First-principles data

We ran DFT-HSE06 on the (010) face of F4MnZn (P21/c) (7.2 Å thick film) (remark: not the ground state) and found that its mean nearest-neighbor separation is 2.010 angstrom, its distance between the top and bottom atomic planes of the slab is 6.882 angstrom and its shortest interatomic distance is 1.936 angstrom.
When the (110) face of O5RuW (Pmma) (4.0 Å thick film) is calculated with DFT-r2SCAN, the mean nearest-neighbor separation is 1.783 angstrom, the distance between the top and bottom atomic planes of the slab is 4.463 angstrom and the shortest interatomic distance is 1.685 angstrom.
When the (001) face of AgCoCu (C2/m) (13.5 Å thick film) is calculated with DFT-r2SCAN, the mean nearest-neighbor separation is 2.516 angstrom, the distance between the top and bottom atomic planes of the slab is 12.40 angstrom and the shortest interatomic distance is 2.455 angstrom.
When the (001) face of O3V2 (C2/m) (12.9 Å thick film) is calculated with DFT-r2SCAN, the mean nearest-neighbor separation is 1.920 angstrom, the distance between the top and bottom atomic planes of the slab is 11.02 angstrom and the shortest interatomic distance is 1.856 angstrom.
When the (0001) face of Co2NiV (R-3m) (12.0 Å thick film) is calculated with DFT-PBEsol (remark: doubtful), the mean nearest-neighbor separation is 2.392 angstrom, the distance between the top and bottom atomic planes of the slab is 9.961 angstrom and the shortest interatomic distance is 2.354 angstrom.
We ran DFT-r2SCAN on the (11-20) face of Ag2Al4Ga (R-3m) (7.5 Å thick film) and found that its mean nearest-neighbor separation is 2.685 angstrom, its distance between the top and bottom atomic planes of the slab is 5.830 angstrom and its shortest interatomic distance is 2.647 angstrom.
When the (110) face of AlInPd2 (P4/mmm) (17.3 Å thick film) is calculated with DFT-r2SCAN, the mean nearest-neighbor separation is 2.640 angstrom, the distance between the top and bottom atomic planes of the slab is 15.65 angstrom and the shortest interatomic distance is 2.514 angstrom.
We ran DFT-PBEsol on the (001) face of Co2Mn (Cmcm) (7.8 Å thick film) (remark: doubtful) and found that its mean nearest-neighbor separation is 2.373 angstrom, its distance between the top and bottom atomic planes of the slab is 5.838 angstrom and its shortest interatomic distance is 2.349 angstrom.
We ran DFT-PBEsol on the (100) face of La2Pd2Te (P4/mbm) (3.9 Å thick film) and found that its mean nearest-neighbor separation is 2.952 angstrom, its distance between the top and bottom atomic planes of the slab is 2.582 angstrom and its shortest interatomic distance is 2.903 angstrom.
When the (100) face of Sc3Se2Si (Immm) (7.6 Å thick film) is calculated with DFT-r2SCAN, the mean nearest-neighbor separation is 2.630 angstrom, the distance between the top and bottom atomic planes of the slab is 6.105 angstrom and the shortest interatomic distance is 2.539 angstrom.
When the (110) face of CoHfRuSc (F-43m) (4.4 Å thick film) is calculated with DFT-r2SCAN, the mean nearest-neighbor separation is 2.546 angstrom, the distance between the top and bottom atomic planes of the slab is 2.509 angstrom and the shortest interatomic distance is 2.513 angstrom.
When the (11-20) face of AlGa3P3Sb (R3m) (4.0 Å thick film) is calculated with DFT-HSE06, the mean nearest-neighbor separation is 2.332 angstrom, the distance between the top and bottom atomic planes of the slab is 3.095 angstrom and the shortest interatomic distance is 2.283 angstrom.
When the (10-10) surface of layered LiMoO2 (R-3m) (4.0 Å film) is calculated with DFT-r2SCAN, the mean nearest-neighbor separation is 1.918 angstrom, the distance between the top and bottom atomic planes of the slab is 3.777 angstrom and the shortest interatomic distance is 1.823 angstrom.
When the (100) face of CoTa5 (C2/m) (19.2 Å thick film) is calculated with DFT-PBEsol, the mean nearest-neighbor separation is 2.685 angstrom, the distance between the top and bottom atomic planes of the slab is 17.31 angstrom and the shortest interatomic distance is 2.561 angstrom.
When the (110) face of F3InTl (C2/m) (8.4 Å thick film) is calculated with DFT-r2SCAN, the mean nearest-neighbor separation is 2.192 angstrom, the distance between the top and bottom atomic planes of the slab is 7.449 angstrom and the shortest interatomic distance is 2.080 angstrom.
We ran DFT-PBEsol on a film with its surfaces parallel to the (101) planes of Cr8Mo (film thickness ~8 Å, {310}-oriented with respect to the parent cubic axes, Fe in place of the outermost Cr) and found that its mean nearest-neighbor separation is 2.362 angstrom, its height difference Δz between the highest and lowest atoms is 6.877 angstrom and its minimum distance d_min from a substitution site to any atom in the rest of the slab is 2.261 angstrom.